DFT results

According to PBEsol + Boltzmann transport with a constant relaxation time, RhP3 in Im-3 (relaxed using the r2SCAN functional) (remark: the same calculation in r2SCAN missed its lab check on Hall coefficients for a constant mean free path; its Fermi surface is small, so slight doping could change this greatly; the mean Hall coefficient's sign depends on the scattering that is assumed) has a low-field Hall coefficient R0 at T = 295 K of 200 ×10⁻¹⁰ m³/C.
At the r²SCAN molecular dynamics level, one impact of a neutral 25 eV Ar atom on a-SiO2 (free OH areal density 1.4 nm⁻²) (incident along the normal, on a line that passes 1.52 Å from O 3.6 Å below the top and 1.12 Å from O 6.3 Å below the top, slab at 0 K) (remark: not checked against measurements; one trajectory, not a mean; a learned potential made the glass) shows an Ar reflection angle (from the surface normal) of 38 degrees and a lab-frame scattering angle of reflected Ar w.r.t. its incident direction of 142 degrees.
At the ωB97M-V//ωB97X-D3(BJ) level, the gas-phase dissociative ionization e⁻ + ScHEt2 → ScEt2⁺ (rearranged) + H + 2 e⁻ (remark: not checked against measurements) shows a thermochemical threshold at 0 K of 8.54 eV.
According to ωB97X-D3(BJ), the SiHCl2 + SiCl4 abstraction channel of the gas-phase SiHCl3 + SiCl3 reaction has an interatomic distance R(Si-Cl) of the newly created bond in the second product of 2.02 Å, a Mayer bond order of the new Si-Cl bond in the second product of 1.25 and a Hirshfeld partial charge q(Si) in the second product of 0.34 e.
At the r²SCAN with HSE06 band edges level, C_{Zr} in HfZrO4 in Cmmm (remark: the carriers may be the host's own; a charge may not be stable) shows a ZPL (e⁻ capture at q = +4) of 4.26 eV, a relaxation energy E_rel (electron capture, initial charge +4) of 3.32 eV, an avg. phonon energy (e⁻ capture at q = +4) of 36 meV, a lower bound on the electron–phonon coupling strength (Huang–Rhys S) for electron capture at defect charge +4 of 92.3 and a classical electron capture barrier ΔEb (initial charge +4) of 0.07 eV.
According to HSE06 on r²SCAN+rVV10 geometries, GaN in the NaCl (B1) structure containing 25% calcium and 12.5% tantalum on the metal sites (stress-free, Ga30Ca12Ta6N48 SQS supercell, one configuration) (remark: not checked against measurements) has a VBM position with the wurtzite VBM as zero, anion-aligned of -0.11 eV and a shift of the conduction band minimum from its wurtzite-phase value, referenced to the anions of 0.08 eV.
At the B3LYP-D4/C-PCM with no outer waters level, aqueous [Si(C3H5O3)(OH)3] (tetrahedral, singlet, ligand bound by 1 alcohol O, protonated at carboxyl O; ligand, in any protonation state: L-lactate) shows a bond distance d(O–H) for the H with the most positive atomic charge of 0.977 Å, a zero-point energy (ZPE) of 335.6 kJ mol⁻¹ and a coordination number of the Si center of 4.
According to HSE06 hybrid DFT, Cd_{Mg} in B1 MgO (energetically preferred configuration in each charge state) (remark: the supercell may bias an open shell's anisotropy; not checked against measurements) has a (+1/0) charge transition level above the VBM at -1.5% hydrostatic volume change of 0.305 eV, a (+1/0) charge transition level above the VBM at +1.5% hydrostatic volume change of 0.291 eV, an Ev-referenced +1/0 charge-state transition energy at -2% biaxial strain in the (001) plane, most favourable orientation of 0.352 eV, an Ev-referenced +1/0 charge-state transition energy at +2% biaxial strain in the (001) plane, most favourable orientation of 0.308 eV, a thermodynamic transition level (+1/0) relative to the valence band maximum, uniaxial stress along [110] giving -1% strain, energetically preferred orientation of 0.289 eV and a thermodynamic transition level (+1/0) relative to the valence band maximum, uniaxial stress along [110] giving +1% strain, energetically preferred orientation of 0.260 eV.
At the PBE0-D3(BJ)/SMD//B3LYP-D4 level, the aqueous cleavage of the Si-C bond of SiF3-CH3 (a cluster model of a low-k organosilicate) by HF with H3O⁺ (3 further explicit waters, etchant at 1 mol/L, its parts already together, associative path) (remark: this method missed its lab check; the change with temperature is unreliable) shows a log10 of the pseudo-first-order Eyring rate constant per bond in s⁻¹ at 80 °C and 1 mol/L preassociated etchant of -11.2.
According to harmonic transition-state theory on rev-vdW-DF2, CH2CHCO* → CHCHCO* + H* on Co(0001) (remark: this method missed its lab check on barriers) has a log10(k1/s⁻¹), forward step, T = 200 °C of 10.0, a log10(k1/s⁻¹), forward step, T = 300 °C of 10.6, a log10(k1/s⁻¹), forward step, T = 400 °C of 11.0 and a log10(k_rev/s⁻¹) at 300 °C, per site at unit coverages of 8.5.
According to scalar-relativistic r²SCAN, the calcium–zirconium neutral-atom pair in isolation (lowest-energy state found, with respect to the isolated atoms) (remark: not checked against measurements) has a pair interaction energy at an interatomic distance of 0.25 Å of 8556.0 eV, a pair interaction energy at an interatomic distance of 0.3 Å of 5643.7 eV, a pair interaction energy at an interatomic distance of 0.35 Å of 3931.0 eV, a pair interaction energy at an interatomic distance of 0.4 Å of 2715.8 eV, a pair interaction energy at an interatomic distance of 0.45 Å of 1932.6 eV and a pair interaction energy at an interatomic distance of 0.5 Å of 1422.0 eV.
At the HISS level, interstitial H near the interface of HfO2/SiO2 on Si(110) (2.7 Å into the amorphous SiO2 from interface 3, the second interface of SiO2 with HfO2, bonded to 1 O at charge +1, bonded to 1 Hf at charge -1, Fermi level at the VBM of Si, against H2 molecules) (remark: one site in one model; not checked against measurements) shows a formation energy (q = 0) of 2.27 eV.
At the harmonic transition-state theory on RPBE//rev-vdW-DF2 level, the reaction Ni(acac)2* → Ni(acac)* + acac* on Si-terminated NiSi2(111) (acac: acetylacetonate) (remark: no saddle, and the path may rise further; the reactant is unbound in this method, so this means little) shows a log10(k1/s⁻¹), forward step, T = 200 °C of 4.9, a log10(k1/s⁻¹), forward step, T = 300 °C of 5.9 and a log10(k1/s⁻¹), forward step, T = 400 °C of 6.6.
At the rev-vdW-DF2 level, a bilayer of GaSe-type Ga2SSe (Se-Ga-Ga-S from the bottom) on H-MoTe2 in AbA AbbA stacking (sites lettered from the bottom, anions in capitals, strained to a common lattice) (remark: not checked against measurements; sensitive to the choice of valence shells) shows an energy relative to AbA BccB stacking of 74.34 meV per unit cell and a distance from the top atomic plane of the lower layer to the bottom atomic plane of the upper layer of 3.979 Å.
At the rev-vdW-DF2 level, CH2CO adsorbed on the Ir(211) surface (remark: this method missed its lab check on binding energies) shows an adsorption Gibbs free energy ΔG_ads(T, p) at T = 200 °C and p = 10 Pa, harmonic approximation of -0.96 eV, an adsorption Gibbs free energy ΔG_ads(T, p) at T = 300 °C and p = 10 Pa, harmonic approximation of -0.71 eV and an adsorption Gibbs free energy ΔG_ads(T, p) at T = 400 °C and p = 10 Pa, harmonic approximation of -0.46 eV.
At the optB88-vdW//rev-vdW-DF2 level, NH3/ε-TaN(10-11) (N-terminated surface) (remark: the same calculation in rev-vdW-DF2 missed its lab check) shows an E_ads (negative if bound) of -1.72 eV.
According to ωB97M-V//ωB97X-D3(BJ), the gas-phase dissociative ionization e⁻ + AlH(NEtMe) → Al(NEtMe)⁺ + H + 2 e⁻ (remark: not checked against measurements) has a thermochemical threshold at 0 K of 9.23 eV.
According to rev-vdW-DF2, the reaction Co(acac)3(g) + 2 SiH3Cl(g) → CoSi2(s) + 2 CH3CCH(g) + 3 CH2CO(g) + 3 CO(g) + 11/2 H2(g) + 2 HCl(g) (acac: acetylacetonate) (remark: this method missed its lab check, putting depositions too far uphill) has a reaction energy (electronic) of 13.26 eV, a Gibbs free energy of reaction at 200 °C and 1 bar partial pressure of each gas of 2.81 eV, a Gibbs free energy of reaction at 300 °C and 1 bar partial pressure of each gas of 0.96 eV and a Gibbs free energy of reaction at 400 °C and 1 bar partial pressure of each gas of -0.89 eV.
According to collision-limit rate theory on r²SCAN-D4//ωB97X-D3(BJ), the metathesis reaction TaBr5 + Al(CH3)2Cl → TaBr4Cl + Al(CH3)2Br in the gas phase (remark: not checked against measurements; no saddle was found, and the real rate may be far lower) has a base-10 logarithm of an upper limit to the limiting high-pressure rate constant k∞ in cm³ molecule⁻¹ s⁻¹ at 100 °C of -9.7, a base-10 logarithm of an upper limit to the limiting high-pressure rate constant k∞ in cm³ molecule⁻¹ s⁻¹ at 200 °C of -9.6, a base-10 logarithm of an upper limit to the limiting high-pressure rate constant k∞ in cm³ molecule⁻¹ s⁻¹ at 300 °C of -9.6 and a base-10 logarithm of an upper limit to the limiting high-pressure rate constant k∞ in cm³ molecule⁻¹ s⁻¹ at 400 °C of -9.6.
According to transition-state theory with Eckart tunneling on r²SCAN-D4//ωB97X-D3(BJ), the gas-phase oxidative addition CuCl + H2 → CuH2Cl (remark: the same calculation in ωB97M-V missed its lab check on rates; needs a change of spin, so may be far slower; may be far slower at low pressure; a path in another spin may be far faster) has a log10 k_HPL (triplet pathway, T = 100 °C, k in cm³/molecule/s) of -45.2, a log10 k_HPL (triplet pathway, T = 200 °C, k in cm³/molecule/s) of -37.8, a log10 k_HPL (triplet pathway, T = 300 °C, k in cm³/molecule/s) of -33.0 and a log10 k_HPL (triplet pathway, T = 400 °C, k in cm³/molecule/s) of -29.5.
According to scalar-relativistic CCSD(T), the sodium–tin neutral-atom pair in isolation (lowest-lying state found, central collision (b = 0), energy in the centre-of-mass frame) (remark: not checked against measurements) has a turning-point distance for a collision energy of 1000 eV of 0.511 Å and a turning-point distance for a collision energy of 3000 eV of 0.341 Å.
At the r2SCAN meta-GGA level, In segregant at the Σ11 (113)[1-10] STGB in fcc Cu (1 solute atom per 0.85 nm²) (remark: this method missed its lab check) shows a lowest segregation energy, referenced to a substitutional site in bulk Cu (negative values favour segregation) of -0.38 eV.
At the PBEsol on r²SCAN+rVV10 geometries level, a freestanding HfO2 membrane with (001) faces and 6 cation layers, derived from the polar oIII polymorph (Pca2_1) (polar axis along c, 1×2 supercell (52 Å²) with 2 OH⁻ adsorbed on the positive surface and 2 H⁺ on the negative surface, 2 Sc substituting for Hf and 1 oxygen vacancy, dopants in the outermost cation layer of the negative polar surface) (remark: not checked against measurements) shows a solution energy (taking up bixbyite Sc2O3 and giving off monoclinic HfO2) of -0.298 eV per Sc.
At the RPBE//rev-vdW-DF2 level, the reaction H2* → 2 H* on Ru(0001) precovered with 1.3 cymene per nm² (1.59 nm² cell, cymene: p-cymene) (remark: the clean surface's cell may differ in width; the top lies below the separated reactants or products) shows a difference in gas-referenced transition-state energy between the covered and clean surfaces (covered − clean) of 0.04 eV.